Simulation summary

MACE-MPA-0 (machine-learned potential) run on RhGeO4 in Cmmm, +1% uniaxial strain along [010] finished: energy relative to the unstrained cell = 1.068 meV/atom, uniaxial stress, positive in tension = 3.265 GPa
PET-OMAD-S (machine-learned potential) run on MgRhZn in #38, +3% biaxial strain in the (100) plane finished: energy relative to the unstrained cell = 16.79 meV/atom, mean in-plane stress, positive in tension = 5.813 GPa
r²SCAN run on 15R-zinc monosulfide, -4.5% uniaxial strain along [1-100], other dimensions held finished: energy relative to the unstrained cell = 16.57 meV/atom, uniaxial stress, positive in tension = -6.149 GPa
PET-OMat-S (machine-learned potential) run on SrLa2SnO6 in #148, -4.5% uniaxial strain along [11-20] finished: energy relative to the unstrained cell = 14.07 meV/atom, uniaxial stress, positive in tension = -5.947 GPa
GGA-PBEsol run on K2CaIBr3 in #8, +3% uniaxial strain along [010], other dimensions held finished: energy relative to the unstrained cell = 3.201 meV/atom, uniaxial stress, positive in tension = 0.980 GPa
MACE-MPA-0 (machine-learned potential) run on Ta4W in #166, -3% uniaxial strain along [11-20] finished: energy relative to the unstrained cell = 8.020 meV/atom, uniaxial stress, positive in tension = -4.869 GPa
r²SCAN run on LuSc3S4F4 in #107, +1.5% biaxial strain in the (110) plane finished: energy relative to the unstrained cell = 3.719 meV/atom, mean in-plane stress, positive in tension = 2.678 GPa
PET-OMat-S (machine-learned potential) run on Sc2InGaN4 in #38, -3.6% uniaxial strain along [100], other dimensions held finished: energy relative to the unstrained cell = 13.53 meV/atom, uniaxial stress, positive in tension = -8.729 GPa
r²SCAN run on B2AsSb in #160, +0.8% biaxial strain in the (0001) plane finished: energy relative to the unstrained cell = 1.867 meV/atom, mean in-plane stress, positive in tension = 2.356 GPa
r²SCAN+D3(BJ) run on Hf3PtSe8 in #164, +1.6% biaxial strain in the (0001) plane finished: energy relative to the unstrained cell = 5.895 meV/atom, mean in-plane stress, positive in tension = 2.380 GPa
PET-OMAD-S (machine-learned potential) run on SrCaHf2N4 in #99, +1.6% biaxial strain in the (001) plane, other dimensions held finished: energy relative to the unstrained cell = 6.866 meV/atom, mean in-plane stress, positive in tension = 4.214 GPa
GGA-PBEsol run on Al3P2As in #119, +0.5% biaxial strain in the (110) plane finished: energy relative to the unstrained cell = 0.368 meV/atom, mean in-plane stress, positive in tension = 0.585 GPa
r²SCAN+D3(BJ) run on 2H-tungsten(IV) selenide in #194, +2.25% shear strain between [1-100] and [11-20] finished: energy relative to the unstrained cell = 2.626 meV/atom, shear stress = 1.821 GPa
r²SCAN run on stannite copper zinc tin selenide, +2% biaxial strain in the (110) plane, other dimensions held finished: energy relative to the unstrained cell = 8.291 meV/atom, mean in-plane stress, positive in tension = 2.743 GPa
GGA-PBEsol run on FrCdCl3 in Pm-3m, +1.5% shear strain between [110] and [001] finished: energy relative to the unstrained cell = 0.279 meV/atom, shear stress = 0.215 GPa
DFT-LDA run on MgSnBr6 in #148, +1.5% biaxial strain in the (0001) plane finished: energy relative to the unstrained cell = 1.460 meV/atom, mean in-plane stress, positive in tension = 0.640 GPa